First-principles data

rev-vdW-DF2//r2SCAN+rVV10 predicts that the reaction [C6H5N]H* + ZnEt2 → [C6H5N]ZnEt* + C2H6 (ZnEt2 = diethylzinc) at a full inhibitor layer of aniline (bound by aniline + OH* → C6H6N* + H2O; 4.5 per nm²), less one molecule per cell, on amorphous Al2O3 surface with an OH density of 7.2 nm⁻² (1.11 nm² cell) (remark: not checked against measurements; one patch of a glass that a learned potential made; the slab has a lower form) has a ΔEr for forming the adsorbed products from the non-interacting reactants of -0.77 eV. transition-state theory on HSE06-D3(BJ)//r2SCAN+rVV10 gives the reaction O-H* + HfCl4 → O-HfCl3* + HCl at a full inhibitor layer of benzoic acid (bound by PhCOOH + OH* → C7H5O2* + H2O; 3.4 per nm²) on amorphous SiO2 with 4.1 OH per nm² (1.45 nm² cell, gas at 10 Pa) (remark: not checked against measurements; one patch of a glass that a learned potential made; the slab has a lower form; with estimated vibrations) a log10(r_net / s⁻¹) per site at 150 °C, competing reactions neglected of -13.3, a log10(r_net / s⁻¹) per site at 250 °C, competing reactions neglected of -10.9 and a log10(r_net / s⁻¹) per site at 350 °C, competing reactions neglected of -9.3. r2SCAN+rVV10 gives the reaction Ru(EtCp)2 → C14H17Ru* + H* (by C-H scission; Ru(EtCp)2 = bis(ethylcyclopentadienyl)ruthenium) at a full inhibitor layer of butanethiol (bound by BuSH → C4H9S* + ½ H2; 5.9 per nm²), less one molecule per cell, on clean Cu(100) surface (1.01 nm² cell) (remark: not checked against measurements; a surface atom is drawn up, over an unknown barrier; the reference layer relaxed to a lower form) a ΔEr for forming the adsorbed products from the non-interacting reactants of 1.06 eV. rev-vdW-DF2//r2SCAN+rVV10 gives the reaction Si-H* + RuO4 → Si-(RuO4·H)* on Si(100)-(2×1) with one Si–NH2 and one Si–H per dimer and all Si–NH2 sites along the same edge of the row (1.18 nm² cell) (remark: r2SCAN+rVV10 missed its lab check on barriers; a lower path may exist; a lower, reacted state exists; an electron probably moves on adsorption) an ETS − EIS, with the adsorbed state as initial state (IS) of 0.08 eV. optB88-vdW//r2SCAN+rVV10 gives the reaction HfCl4 → HfCl3* + Cl* at a full inhibitor layer of butyl(dimethylamino)dimethylsilane (bound by SiMe2(nBu)(NMe2) + H* → SiC6H15* + C2H7N; 2.5 per nm²), less one molecule per cell, on amorphous HfO2 surface with an OH density of 6.7 nm⁻² (1.19 nm² cell) (remark: not checked against measurements; an unconfirmed saddle; one patch of a glass that a learned potential made) an energy of the transition state with respect to the separated reactants of -0.26 eV, an ETS − EIS, with the adsorbed state as initial state (IS) of 1.38 eV and a change in transition-state energy on inhibition, inhibited minus uninhibited, most favourable site on each surface of 1.74 eV. transition-state theory on r2SCAN+rVV10 predicts that the reaction Ru(tmm)(CO)3 → Ru(tmm)(CO)2* + CO* (Ru(tmm)(CO)3 = tricarbonyl(trimethylenemethane)ruthenium) at a full inhibitor layer of octylphosphonic acid (bound by OctPO3H2 → PC8H18O3* + ½ H2; 5.7 per nm²) on clean Ru(0001) surface (1.57 nm² cell, gas at 10 Pa) (remark: not checked against measurements; a surface atom is drawn up, over an unknown barrier; an inhibitor lifts off the surface, over an unknown barrier; from a constrained structure, not a true saddle; includes a rearrangement of the surface; other bonds change too; the top may be a constrained point on the way into the layer; with estimated vibrations) has a log₁₀ of the Arrhenius prefactor for the surface reaction starting from the adsorbed state, in s⁻¹, at 250 °C of 12.5 and a log10 of the rate constant from the adsorbed state in s⁻¹ at 250 °C of -64.3. transition-state theory on optB88-vdW//r2SCAN+rVV10 gives the reaction [C9H21NO3Si]H* + Hf(NMe2)4 → [C9H21NO3Si]Hf(NMe2)3* + HNMe2 (Hf(NMe2)4 = tetrakis(dimethylamido)hafnium) at a full inhibitor layer of (3-aminopropyl)triethoxysilane (bound by APTES → SiC9H22NO3* + H*; 1.7 per nm²) on amorphous Si3N4 with 4.3 NH2 and 4.3 NH per nm² (1.16 nm² cell, gas at 10 Pa) (remark: not checked against measurements; an unconfirmed saddle; its edge-sharing tetrahedra may be unusually reactive; one patch of a glass that a learned potential made; the reference layer relaxed to a lower form; the separated products may be too high; the slab has a lower form; with estimated vibrations) a log10(r_net / s⁻¹) per site at 150 °C, competing reactions neglected of -4.3, a log10(r_net / s⁻¹) per site at 250 °C, competing reactions neglected of -5.0 and a log10(r_net / s⁻¹) per site at 350 °C, competing reactions neglected of -5.5. transition-state theory on rev-vdW-DF2//r2SCAN+rVV10 gives the reaction [C3H5O]* + Ru(tmm)(CO)3 → [C3H5O]Ru(tmm)(CO)2* + CO (Ru(tmm)(CO)3 = tricarbonyl(trimethylenemethane)ruthenium) at a full inhibitor layer of acetone (bound by acetone → C3H5O* + ½ H2; 3.4 per nm²), less one molecule per cell, on bare TiN(100) (1.78 nm² cell, gas at 10 Pa) (remark: not checked against measurements; with estimated vibrations) an Arrhenius Ea of the reaction from the adsorbed state at 250 °C of 1.47 eV, a log10 of the rate constant from the adsorbed state in s⁻¹ at 250 °C of -1.1, a lg(k_rev/s⁻¹), T = 250 °C of 8.8 and a lg of the reactive collision probability at the surface at 250 °C of -14.2. transition-state theory on rev-vdW-DF2//r2SCAN+rVV10 gives the reaction Mo(C6H6)2 → C12H11Mo* + H* (by C-H scission) at a full inhibitor layer of acetylacetone (enol) (bound by Hacac → C5H7O2* + ½ H2; 2.7 per nm²) on clean W(110) surface (1.48 nm² cell, gas at 10 Pa) (remark: not checked against measurements; a structure isn't fully relaxed; an unconfirmed saddle; assumes that the H is carried off; the top may be a constrained point on the way into the layer; with estimated vibrations) a log10(r_net / s⁻¹) per site at 150 °C, competing reactions neglected of -29.3, a log10(r_net / s⁻¹) per site at 250 °C, competing reactions neglected of -23.9 and a log10(r_net / s⁻¹) per site at 350 °C, competing reactions neglected of -20.1. rev-vdW-DF2//r2SCAN+rVV10 gives the reaction Ta(NtBu)(NMe2)3 → C10H26N4Ta* + H* (by C-H scission; Ta(NtBu)(NMe2)3 = (tert-butylimido)tris(dimethylamido)tantalum) at a full inhibitor layer of butanethiol (bound by BuSH → C4H9S* + ½ H2; 5.9 per nm²) on clean Mo(110) surface (1.54 nm² cell) (remark: not checked against measurements; from a constrained structure, not a true saddle; the inhibitors move aside, over an unknown barrier) an energy of the transition state with respect to the separated reactants of 6.25 eV, an ETS − EIS, with the adsorbed state as initial state (IS) of 6.80 eV and a change in transition-state energy on inhibition, inhibited minus uninhibited, most favourable site on each surface of 9.23 eV. r2SCAN+rVV10 gives the reaction Ru(chd)(CO)2* + H2 → Ru(chd)(CO)2(H2) (which leaves the surface) on amorphous MoO3 with 4.1 OH per nm² (a model of molybdenum's native oxide), carrying the product of Ru(chd)(CO)3 → Ru(chd)(CO)2* + CO (1.46 nm² cell) (remark: not checked against measurements; its electronic state is in doubt; one patch of a glass that a learned potential made; the precursor's own reaction is doubtful) a ΔEr for forming the adsorbed products from the non-interacting reactants of 0.00 eV and a by-product desorption energy of 1.19 eV. r2SCAN+rVV10 predicts that tetrakis(dimethylamido)hafnium adsorbed on a full inhibitor layer of (dimethylamino)trimethylsilane (bound by SiMe3(NMe2) + H* → SiC3H9* + C2H7N; 2.8 per nm²) on hydroxylated wurtzite ZnO(0001), with 5.6 bridging OH per nm² (1.44 nm² cell) (remark: not checked against measurements; the polar slab has an unscreened field) has an adsorption energy of the intact molecule, negative when bound of -0.56 eV.